rev-vdW-DF2 predicts that an ordered monolayer of the thiol C2H6S (R-SH → RS* + ½ H2, R = ethyl) on Ir(111) (clean surface) (3.93 molecules per nm², 1 per cell) (remark: this kind of calculation missed its lab check) has a SAM thickness (uncoated surface's top atom to molecules' top atom, H atoms excluded) of 3.7 angstrom.
rev-vdW-DF2 predicts that an ordered monolayer of the sulfonic acid C4H10O3S (R-SO3H → RSO3* + H*, R = butyl, H* on a surface anion) on uncovered (110) surface of SnO2 with the rutile structure (4.66 molecules per nm², 2 per cell) (remark: this kind of calculation missed its lab check; sensitive to the slab's thickness; not every molecule is bonded to the surface) has a SAM thickness (uncoated surface's top atom to molecules' top atom, H atoms excluded) of 6.8 angstrom.
rev-vdW-DF2 predicts that an ordered monolayer of the thiol C11H22S (R-SH → RS* + ½ H2, R = undec-10-enyl) on Co(0001) (clean surface) (5.44 molecules per nm², 2 per cell) (remark: this kind of calculation missed its lab check) has a SAM thickness (uncoated surface's top atom to molecules' top atom, H atoms excluded) of 15.1 angstrom.
rev-vdW-DF2 predicts that an ordered monolayer of the thiol C11H24OS (R-SH → RS* + ½ H2, R = 11-hydroxyundecyl) on bare Al(111) (4.84 molecules per nm², 1 per cell) (remark: this kind of calculation missed its lab check) has a SAM thickness (uncoated surface's top atom to molecules' top atom, H atoms excluded) of 14.7 angstrom.
rev-vdW-DF2 predicts that an ordered monolayer of the carboxylic acid C12H22O2 (R-COOH → RCOO* + ½ H2, R = undec-10-enyl) on bare TiN(100) (4.48 molecules per nm², 2 per cell) (remark: this kind of calculation missed its lab check) has a SAM thickness (uncoated surface's top atom to molecules' top atom, H atoms excluded) of 13.8 angstrom.
rev-vdW-DF2 gives an ordered monolayer of the phosphonic acid C4H11O3P (R-PO(OH)2 → RPO3H* + ½ H2, R = butyl) on Pd(111) (clean surface) (4.36 molecules per nm², 2 per cell) (remark: this kind of calculation missed its lab check; r2SCAN+rVV10's magnetism here may be an artefact) a SAM thickness (uncoated surface's top atom to molecules' top atom, H atoms excluded) of 7.1 angstrom.
rev-vdW-DF2 gives an ordered monolayer of the amine C6H7N (R-NH2 → RNH2*, R = phenyl) on uncovered (110) surface of GeO2 with the rutile structure (3.74 molecules per nm², 2 per cell) (remark: this kind of calculation missed its lab check; sensitive to the slab's thickness; not every molecule is bonded to the surface) a SAM thickness (uncoated surface's top atom to molecules' top atom, H atoms excluded) of 4.0 angstrom.
rev-vdW-DF2 predicts that an ordered monolayer of the sulfonic acid C8H18O3S (R-SO3H → RSO3* + ½ H2, R = octyl) on pristine (110) face of RuAl (3.19 molecules per nm², 2 per cell) (remark: this kind of calculation missed its lab check; r2SCAN+rVV10's magnetism here may be an artefact) has a SAM thickness (uncoated surface's top atom to molecules' top atom, H atoms excluded) of 9.2 angstrom.
rev-vdW-DF2 predicts that an ordered monolayer of the carboxylic acid C7HF5O2 (R-COOH → RCOO* + H*, R = pentafluorophenyl, H* on a surface anion) on pristine (111) face of Cu2O (2.15 molecules per nm², 2 per cell) (remark: this kind of calculation missed its lab check; a non-stoichiometric surface may be more stable; protons moved, so the layer isn't quite the equation's product; includes a rearrangement of the surface) has a SAM thickness (uncoated surface's top atom to molecules' top atom, H atoms excluded) of 7.1 angstrom.
rev-vdW-DF2 gives an ordered monolayer of the amine C18H39N (R-NH2 → RNH2*, R = octadecyl) on bare rutile TiO2(110) (3.49 molecules per nm², 2 per cell) (remark: this kind of calculation missed its lab check; sensitive to the slab's thickness) a SAM thickness (uncoated surface's top atom to molecules' top atom, H atoms excluded) of 14.5 angstrom.
rev-vdW-DF2 predicts that an ordered monolayer of the phosphonic acid C8H19O3P (R-PO(OH)2 → RPO3H* + H*, R = octyl, H* on a surface anion) on bare tetragonal SrTiO3(001), SrO-ended (3.3 molecules per nm², 1 per cell) (remark: this kind of calculation missed its lab check) has a SAM thickness (uncoated surface's top atom to molecules' top atom, H atoms excluded) of 9.1 angstrom.
rev-vdW-DF2 gives an ordered monolayer of the thiol C10H5F17S (R-SH → RS* + H*, R = 1H,1H,2H,2H-perfluorodecyl, H* on a surface anion) on bare AlN(10-10) (3.24 molecules per nm², 1 per cell) (remark: this kind of calculation missed its lab check) a SAM thickness (uncoated surface's top atom to molecules' top atom, H atoms excluded) of 13.2 angstrom.